DFT results

When La3WSi6O18 in P3 is calculated with HSE06, the computed least direct gap is 2.51 eV.
We ran r2SCAN on CuCd2InS4 in I-4 and found that its computed least direct gap is 0.62 eV.
Experimentally, CdTe (F-43m) has a band gap of 1.56 eV (0 K) and a band gap of 1.45 eV (cubic). When cubic CdTe is calculated with HSE06, the computed least direct gap is 1.52 eV and the computed band gap with spin-orbit coupling is 1.22 eV.
We ran r²SCANh on AsInTe$_3$ in P2$_1$/m and found that its computed least direct gap is 0.56 eV, its density is 6.12 g/cm³ and its energy above competing phases is 52 meV/atom.
When As$_2$MnSr$_2$ in Ibam is calculated with r²SCAN+rVV10, the computed least direct gap is 1.48 eV and the computed band gap with spin-orbit coupling is 1.30 eV.
We ran HSE06 on Ca6SnO8 in Fm-3m and found that its computed least direct gap is 4.92 eV and its computed band gap with spin-orbit coupling is 4.90 eV.
When AgBSe$_2$ in I$\bar{4}$2d is calculated with HSE06, the computed least direct gap is 2.56 eV and the computed band gap with spin-orbit coupling is 2.52 eV.
When TmBi2O4I in P4/mmm is calculated with HSE06 (remark: 4f levels left out), the computed least direct gap is 2.74 eV.